Calculations on Bi replacing vanadium in ilmenite-type CuVO3 [R-3, rhombohedral] (substituted fraction x = 1/8) with r2SCAN yield a net spin magnetic moment per cell of 2 μ_B and a largest local spin magnetic moment μ_spin of 0.391 μ_B. With BLYP, we obtain for a neutral In vacancy (site 1 of 4) in In4Ga3AlP8 [Pm] (32-atom cell) (remark: doubtful) a net spin magnetic moment per cell of 0.993 μ_B. With PBE0, we obtain for Zn substituting for Cu in Cs5CuO2Te [P4/mmm] (1 in 4) (remark: doubtful) a net spin magnetic moment per cell of 1 μ_B. Calculations on H replacing O in magnesium aluminate [I41/amd, tetragonal] (substituted fraction x = 1/16) with r2SCAN yield a net spin magnetic moment per cell of 0.999 μ_B and a largest local spin magnetic moment μ_spin of 0.101 μ_B. Calculations on neutral interstitial O in Sr2CoZnO2Se2 [Cm, monoclinic] (periodic cell with 32 atoms) with r²SCAN+rVV10 yield a net spin magnetic moment per cell of 0.000 μ_B and a largest local spin magnetic moment μ_spin of 2.304 μ_B. Calculations on a neutral Cs vacancy in CsFeF3 [Pm-3m] (35-atom cell) with HSE06 yield a net spin magnetic moment per cell of 29 μ_B and a largest local spin magnetic moment μ_spin of 4.276 μ_B. With SOGGA11, we obtain for P replacing O (next to 2 Ca and 3 In) in calcium indate [Cmcm, orthorhombic] (substituted fraction x = 1/16) a net spin magnetic moment per cell of 0.998 μ_B and a largest local spin magnetic moment μ_spin of 0.255 μ_B. With PBEsol, we obtain for O replacing F (site 1 of 3) in CaTiF5 [C2/c, monoclinic] (substituted fraction x = 1/20) a net spin magnetic moment per cell of 3 μ_B and a largest local spin magnetic moment μ_spin of 0.706 μ_B. Calculations on Sb replacing Te in Mg2CdHgTe4 [I-4, tetragonal] (substituted fraction x = 1/16) with HISS (remark: doubtful) yield a net spin magnetic moment per cell of 1 μ_B and a largest local spin magnetic moment μ_spin of 0.302 μ_B. With r2SCAN, we obtain for Ag replacing Hg in CuHgF5 [C2/m, monoclinic] (substituted fraction x = 1/4) a net spin magnetic moment per cell of 1 μ_B and a largest local spin magnetic moment μ_spin of 1.130 μ_B. With r²SCAN+rVV10, we obtain for Ge substituting for Sb in Ba2LaSbO6 [C2/m] (1 in 4) a net spin magnetic moment per cell of 1 μ_B and a largest local spin magnetic moment μ_spin of 0.213 μ_B. Calculations on N replacing S (site 2 of 4) in MnSb2S4 [P-1, triclinic] (substituted fraction x = 1/16) with B1WC (remark: not the ground state) yield a net spin magnetic moment per cell of 19 μ_B and a largest local spin magnetic moment μ_spin of 4.410 μ_B.